Calculated properties

Formula & Space group & Case & Functional & Remark & Result \\
\hline
Ge5Si2C & P3m1 & - & DFT-r2SCAN & doubtful & DOS near E_F (about ±0.2 eV) 0.084 states/eV per atom \\
RuNiGe2 & P21/m & - & DFT-r2SCAN & - & DOS near E_F (about ±0.2 eV) 0.376 states/eV per atom \\
WMoTe4 & Pmn21 & 2D form, 1-layer-thick film & DFT-PBE & - & DOS near E_F (about ±0.2 eV) 0.194 states/eV per atom \\
TiO & - & (11-20) film, about 8 Å thick & DFT-PBEsol & - & DOS near E_F (about ±0.2 eV) 0.757 states/eV per atom \\
TiNb2CN2 & I4mm & (110)-oriented surface, d_slab = 4.4 Å & rev-vdW-DF2 & - & DOS near E_F (about ±0.2 eV) 0.587 states/eV per atom \\
ZrMo2S6 & Cm & - & PBE+D3(BJ) & - & DOS near E_F (about ±0.2 eV) 0.605 states/eV per atom \\
Ga2CO & P3m1 & (11-20)-oriented surface, d_slab = 10.0 Å & DFT-PBE & doubtful & DOS near E_F (about ±0.2 eV) 0.093 states/eV per atom \\
MnCo & P-6m2 & - & WC & - & DOS near E_F (about ±0.2 eV) 1.283 states/eV per atom; mean magnitude of the group velocity on the Fermi surface 3.206 10⁵ m/s \\
FeCoB & Fmmm & (110)-oriented surface, d_slab = 5.3 Å & DFT-PBEsol & - & DOS near E_F (about ±0.2 eV) 0.898 states/eV per atom; spin polarization near the Fermi level -42.59 %; largest single-site spin moment (m_max) 2.542 μ_B \\
PtNiGeSi & Pmn21 & (100)-oriented surface, d_slab = 5.2 Å & DFT-PBEsol & - & DOS near E_F (about ±0.2 eV) 0.454 states/eV per atom \\
NbSiC2 & P63mc & (11-20)-oriented surface, d_slab = 4.8 Å & DFT-PBE & - & DOS near E_F (about ±0.2 eV) 0.228 states/eV per atom \\
indium bismuthide (InBi) & - & (100)-oriented slab, film thickness ~10 Å & DFT-PBE & - & DOS near E_F (about ±0.2 eV) 0.392 states/eV per atom \\
IrNiGe2 & Pmn21 & (100) surface, 3.6 Å film & DFT-PBE & - & DOS near E_F (about ±0.2 eV) 0.738 states/eV per atom \\
HfSn & R-3m & (11-20)-oriented surface, d_slab = 6.4 Å & DFT-PBEsol & - & DOS near E_F (about ±0.2 eV) 1.215 states/eV per atom \\
rock-salt NbC & Fm-3m & (110) surface, 9.4 Å film & DFT-PBE & - & DOS near E_F (about ±0.2 eV) 0.412 states/eV per atom \\
alpha-titanium & - & (0001)-oriented surface, d_slab = 20.9 Å & LDA (VWN) & - & DOS near E_F (about ±0.2 eV) 1.404 states/eV per atom \\
Na2Li4InSb & R-3m & (10-10)-oriented surface, d_slab = 6.9 Å & DFT-PBE & - & DOS near E_F (about ±0.2 eV) 0.393 states/eV per atom \\
pyrite-type iridium oxide & - & (110)-oriented surface, d_slab = 8.6 Å & r2SCAN+D3(BJ)-ATM & - & DOS near E_F (about ±0.2 eV) 0.645 states/eV per atom \\
MoSi2-type Hf2Cu & - & (001)-oriented surface, d_slab = 22.0 Å & DFT-r2SCAN & - & DOS near E_F (about ±0.2 eV) 1.040 states/eV per atom \\
RuCuAl4 & P4/mmm & (101) surface, 10.0 Å film & DFT-PBEsol & doubtful & DOS near E_F (about ±0.2 eV) 0.485 states/eV per atom \\
BaMg2N2 & P2/m & - & DFT-PBE & - & DOS near E_F (about ±0.2 eV) 0.246 states/eV per atom \\
ZrSn2 & Fddd & (010)-oriented surface, d_slab = 9.7 Å & DFT-PBE & - & DOS near E_F (about ±0.2 eV) 0.609 states/eV per atom \\
δ-tungsten mononitride & P-6m2 & (11-20)-oriented surface, d_slab = 8.6 Å & DFT-PBE & - & DOS near E_F (about ±0.2 eV) 0.519 states/eV per atom \\
TiTaAl4 & Amm2 & - & optB88-vdW & - & DOS near E_F (about ±0.2 eV) 0.397 states/eV per atom \\